First-principles data

HSE06 (relaxed in HSE06) predicts that oxygen interstitial defect in a-Ga-Zn-O, Ga/Zn = 1/1 (at a site where it rests at charge 0 as a peroxide ion, with O bonded to Zn at 1.96 Å, Zn at 2.07 Å, and O bonded to Zn at 2.03 Å, Zn at 2.16 Å, Zn at 2.19 Å, Zn at 2.42 Å, Fermi level at the conduction band minimum, against ½O2) (remark: a learned potential made the glass; not checked against measurements, and a related check on crystals missed; one site in one model; may include the glass's own relaxation; a lower form of another sort isn't counted) has a ΔE$_{f}$ (charge -1) of -0.33 eV.

r²SCAN+rVV10//rev-vdW-DF2 predicts that CH$_{2}$OH on (CH$_{3}$)$_{3}$CN/Mo(321) at a precoverage of 3.0 (CH$_{3}$)$_{3}$CN/nm² (cell cross-section 1.67 nm^2) (remark: the same calculation in rev-vdW-DF2 missed its lab check on clean surfaces; the layer has a lower arrangement that the search missed; the search may have missed a lower arrangement of the layer) has a formation energy relative to CH$_{4}$(g), H$_{2}$O(g) and H$_{2}$(g) of 0.30 eV.

r²SCAN+rVV10//rev-vdW-DF2 gives Ni(CH2CHCH2)Cp adsorbed on Ni-terminated δ-Ni2Si(100) (axes b < a < c) precovered with 7.6 H per nm² (cell cross-section 1.05 nm^2) (remark: the same calculation in rev-vdW-DF2 missed its lab check on clean surfaces) an E$_{form}$ referenced to the isolated gas-phase Ni(allyl)Cp molecule of -2.26 eV.

r²SCAN+rVV10//rev-vdW-DF2 gives Al(acac)Cl adsorbed on Al-terminated Ni2Al3(10-11) (acac: acetylacetonate) (remark: the same calculation in rev-vdW-DF2 missed its lab check) a formation energy referenced to solid Al and gas-phase CH$_{4}$, H$_{2}$O, HCl and H$_{2}$ of 0.51 eV.

HSE06 (relaxed in HSE06) predicts that molecular O$_{2}$ trapped interstitially in an amorphous In/Ga/Zn oxide, In:Ga:Zn = 1:3:2 (at a void-edge site hosting molecular O$_{2}$ (S = 1) at q = 0, neither O coordinated to a metal, E$_{F}$ = E$_{C}$, O$_{2}$ gas reference) (remark: a learned potential made the glass; not checked against measurements, and a related check on crystals missed; without dispersion; one site in one model) has a ΔE$_{f}$ (charge -1) of -0.05 eV.

HSE06 (relaxed in HSE06) predicts that interstitial O in amorphous In-Ga-Zn oxide (In:Ga:Zn = 1:3:6) (at a site where it rests at charge 0 as a peroxide ion, with O bonded to Ga at 1.92 Å, Zn at 2.02 Å, and O bonded to Zn at 2.05 Å, Zn at 2.06 Å, In at 2.65 Å, Fermi level at the conduction band minimum, against ½O2) (remark: a learned potential made the glass; not checked against measurements, and a related check on crystals missed; one site in one model; a lower form exists) has a ΔE$_{f}$ (charge -2) of -1.20 eV.

rev-vdW-DF2 gives Pt(cyclo[C(CH2)CHCHCHCH]) adsorbed on Pt(111) (remark: this method missed its lab check; an adsorbate's ring lies on the surface, and has nearly left its metal) a ΔE$_{f}$ (vs. Pt(s), CH$_{4}$(g), H$_{2}$(g)) of 5.75 eV.

optB88-vdW//rev-vdW-DF2 predicts that RuO(CH$_{2}$CHCHCH$_{2}$)(ads) on O-precovered Ru(10$\bar{1}$5) with an O areal density of 8.9 × 10^14 cm⁻² (cell cross-section 1.35 nm^2) (remark: the same calculation in rev-vdW-DF2 missed its lab check on clean surfaces; the layer rearranges into a higher form than its reference, and a lower one may exist; the search may have missed a lower arrangement of the layer) has a formation energy ΔE$_{f}$ with respect to solid ruthenium and gaseous CH$_{4}$, H$_{2}$O and H$_{2}$ of 3.97 eV.

HSE06 gives interstitial O in the near-interface region of the Al$_{2}$O$_{3}$/Ga-terminated GaAs(001) system (2.4 Å into the GaAs from interface 2, the lower cation-terminated (001) face of GaAs against Al2O3, bonded to 1 As + 1 Ga at charge 0, bonded to 4 Ga at charge -2, Fermi level at the VBM of GaAs, against O2 molecules) (remark: one site in one model; not checked against measurements) a ΔE$_{f}$, charge state 0 of -1.39 eV.

HSE06 gives chlorine interstitial defect in a-In-Zn-O, In/Zn = 2/1 (at a site where it sits at charge -1 as a chloride ion, Cl bonded to Zn at 2.32 Å, Zn at 2.35 Å and In at 2.60 Å, E$_{F}$ at the CBM, referenced to ½Cl$_{2}$) (remark: a learned potential made the glass; not checked against measurements; one site in one model; includes a lasting rearrangement of the glass) a ΔE$_{f}$ (charge -1) of -0.24 eV.

rev-vdW-DF2 predicts that Ti(cyclo[CCHCHCHCH]) adsorbate on the Si/Ti-terminated Ti$_{5}$Si$_{3}$(0001) slab (remark: this method missed its lab check; the program warned about an electronic state) has a ΔE$_{f}$ (vs. Ti(s), CH$_{4}$(g), H$_{2}$(g)) of 3.82 eV.

HSE06 gives interstitial H in amorphous Ga-Sn oxide (Ga:Sn = 1:1) (mean over sites, Fermi level at the conduction band minimum, against ½H2) (remark: a learned potential made the glass; not checked against measurements; some of its traps are shallow in r2SCAN, and may ionise in a larger cell) a ΔE$_{f}$ (charge -1) of 0.05 eV.

r²SCAN+rVV10//rev-vdW-DF2 predicts that the H adatom on Cp-covered Ir(111) (1.2 Cp nm⁻²) (cell cross-section 1.61 nm^2) (remark: the same calculation in rev-vdW-DF2 missed its lab check on clean surfaces) has a reaction energy of formation from gaseous H$_{2}$ of -0.58 eV.

optB88-vdW//rev-vdW-DF2 gives Ni(CH3CH(CH2)NC(CH3)NCH(CH3)CH3) adsorbed on Ni/Si-terminated NiSi(010) (axes b < a < c) (remark: the same calculation in rev-vdW-DF2 missed its lab check) a formation energy ΔE$_{f}$ with respect to solid nickel and gaseous CH$_{4}$, NH$_{3}$ and H$_{2}$ of 3.91 eV.

optB88-vdW//rev-vdW-DF2 gives adsorbed CH$_{3}$CH on the Al-terminated ZrAl$_{3}$(110) slab in the D0₂₃ structure (remark: the same calculation in rev-vdW-DF2 missed its lab check) a formation energy w.r.t. CH$_{4}$(g) + H$_{2}$(g) of 1.04 eV.

HSE06 predicts that interstitial H near the interface of amorphous Al2O3 on β-Ga2O3(-201) (0.2 Å into the β-Ga2O3 from interface 1, bonded to 1 O at charge +1, bonded to 3 Al at charge -1, Fermi level at the VBM of β-Ga2O3, against H2 molecules) (remark: one site in one model; not checked against measurements) has a ΔE$_{f}$, charge state +1 of -3.18 eV, a ΔE$_{f}$, charge state 0 of 2.72 eV and a ΔE$_{f}$, charge state -1 of 5.49 eV.

r²SCAN predicts that Ga on Hf's site near the interface of amorphous HfO2 on amorphous InGa3Zn2O8 (1.7 Å into the amorphous HfO2 from interface 1, at a site bonded to 5 O, Fermi level at the VBM of amorphous InGa3Zn2O8, against α-Ga and hcp Hf) (remark: one site in one model; not checked against measurements) has a ΔE$_{f}$, charge state -1 of 7.20 eV.

HISS predicts that an O vacancy near the interface of orthorhombic HfO$_{2}$(100) on amorphous SiO$_{2}$ (0.6 Å into the amorphous SiO2 from interface 1, at a site bonded to 1 Hf + 1 Si, Fermi level at the VBM of orthorhombic HfO2, against O2 molecules) (remark: one site in one model; the carrier is trapped on other atoms nearby; not converged with the cell's size; not checked against measurements) has a ΔE$_{f}$, charge state -2 of 17.87 eV.

rev-vdW-DF2 gives SiH$_{3}$SiHSiH$_{3}$(ads) on (Co,Si)-terminated CoSi(100) (Si precoverage = 13.7 atoms/nm²) (cell cross-section 1.17 nm^2) (remark: this method missed its lab check on clean surfaces) a formation energy w.r.t. SiH$_{4}$(g) + H$_{2}$(g) of -1.02 eV and an E$_{ads}$ − E$_{ads}$(clean surface), positive if weaker of 2.48 eV.

r²SCAN predicts that an O vacancy near the a-Al$_{2}$O$_{3}$/c-In$_{2}$O$_{3}$(001) (bixbyite) interface (3.0 Å into the amorphous Al2O3 from interface 1, at a site bonded to 3 Al, Fermi level at the VBM of bixbyite In2O3, against O2 molecules) (remark: one site in one model; not converged with the cell's size; a lower structure may be missing; not checked against measurements) has a ΔE$_{f}$, charge state +2 of -0.06 eV.

HISS predicts that V_O near the interface of nitrided SiO$_{2}$ on Si(001) (2.7 Å from interface 1 on the amorphous SiO$_{2}$ side, bonded to 2 Si atoms, E$_{F}$ at the valence-band top of Si, relative to molecular O$_{2}$) (remark: one site in one model; not checked against measurements) has a ΔE$_{f}$, charge state +2 of 8.14 eV, a ΔE$_{f}$, charge state +1 of 7.05 eV and a ΔE$_{f}$, charge state 0 of 5.55 eV.

rev-vdW-DF2 gives CCHCHCHC* on Si-terminated TiSi(210) (cell axes b < c < a) (remark: this method missed its lab check) a formation energy w.r.t. CH$_{4}$(g) + H$_{2}$(g) of 5.86 eV.

HSE06 predicts that a Si vacancy near the interface of a HfO$_{2}$/SiO$_{2}$ stack on Si(110) (2.7 Å into the Si from interface 4, the lower (110) face of Si against SiO2, at a site bonded to 4 Si, Fermi level at the VBM of Si, against Si) (remark: one site in one model; not checked against measurements) has a ΔE$_{f}$, charge state -1 of 3.87 eV and a ΔE$_{f}$, charge state -2 of 4.96 eV.

optB88-vdW//rev-vdW-DF2 predicts that SiH2Cl adsorbed on Si-terminated CoSi2(111) precovered with 2.7 Me-amd per nm² (1.49 nm² cell, Me-amd: N,N'-dimethylacetamidinate) (remark: the same calculation in rev-vdW-DF2 missed its lab check on clean surfaces; the layer has a lower arrangement that the search missed) has a formation energy relative to SiH$_{4}$(g), HCl(g) and H$_{2}$(g) of -2.33 eV.

r²SCAN+rVV10//rev-vdW-DF2 predicts that CCCC(C)O adsorbate on Al/Cu-terminated θ-phase CuAl$_{2}$(101) (remark: the same calculation in rev-vdW-DF2 missed its lab check) has a formation energy relative to CH$_{4}$(g), H$_{2}$O(g) and H$_{2}$(g) of 9.83 eV.

r²SCAN gives O_i point defect near the interface of a-Al$_{2}$O$_{3}$ on a-In$_{3}$GaZn$_{2}$O$_{8}$ (0.3 Å into the amorphous Al2O3 from interface 1, bonded to 3 Al at charge 0, bonded to 3 Al + 1 In at charge -2, Fermi level at the VBM of amorphous In3GaZn2O8, against O2 molecules) (remark: one site in one model; the defect moves or rebonds away from this site; not checked against measurements) a ΔE$_{f}$, charge state 0 of 0.95 eV.

DD-PBE0 gives N on O's site in amorphous In-Zn oxide (In:Zn = 5:1) (at an O site originally bonded to In at 2.05 Å, In at 2.09 Å, In at 2.09 Å, Fermi level at the conduction band minimum, against ½N2 and ½O2) (remark: a learned potential made the glass; not checked against measurements, and a related check on crystals missed; a single hole may be bound too weakly; one site in one model; may include the glass's own relaxation) a ΔE$_{f}$ (charge 0) of 4.60 eV.

HSE06 predicts that an O vacancy near the interface of orthorhombic HfO$_{2}$(100) on amorphous Al$_{2}$O$_{3}$ (3.9 Å into the amorphous Al2O3 from interface 2, at a site bonded to 3 Al, Fermi level at the VBM of orthorhombic HfO2, against O2 molecules) (remark: one site in one model; a nearby site is lower; a lower state of another sort isn't counted; includes a wider rearrangement of the stack; not converged with the cell's size; a lower structure may be missing; not checked against measurements) has a ΔE$_{f}$, charge state +2 of -1.81 eV.

rev-vdW-DF2 gives CoCl adsorbed on Al/Co-terminated CoAl(110) precovered with 17.6 Co per nm² (0.91 nm² cell) (remark: this method missed its lab check on clean surfaces; an adsorbed state may be short-lived) a ΔE$_{f}$ (vs. Co(s), HCl(g), H$_{2}$(g)) of -0.86 eV.

HISS predicts that Ga substituting for Si near the Si$_{3}$N$_{4}$/GaN interfaces on both polar faces (0.8 Å into the amorphous Si3N4 from interface 2, the N face, (000-1), of GaN against Si3N4, at a site bonded to 4 N, Fermi level at the VBM of GaN, against α-Ga and Si) (remark: one site in one model; a hybrid's energy for a metal is a doubtful reference; not checked against measurements) has a ΔE$_{f}$, charge state 0 of 3.52 eV and a ΔE$_{f}$, charge state -1 of 4.71 eV.

r²SCAN+rVV10//rev-vdW-DF2 gives atomic O adsorbed on Si-terminated IrSi(011) (axes b < a < c) precovered with 2.5 OH per nm² (1.57 nm² cell) (remark: the same calculation in rev-vdW-DF2 missed its lab check on clean surfaces) a formation energy w.r.t. H$_{2}$O(g) + H$_{2}$(g) of -0.06 eV and an E$_{ads}$ − E$_{ads}$(clean surface), positive if weaker of -0.21 eV.

HSE06 gives O_i in a-In-Ga-Zn-O (In:Ga:Zn = 5:1:3) (site hosting a peroxide anion at net defect charge 0, cation–O distances 1.97 Å (Zn) and 2.35 Å (In) for one atom, 2.11 and 2.16 Å (both In) for the other, electron chemical potential at the CBM, ½O$_{2}$ reference state) (remark: a learned potential made the glass; not checked against measurements, and a related check on crystals missed; one site in one model) a ΔE$_{f}$ (charge -2) of -0.19 eV.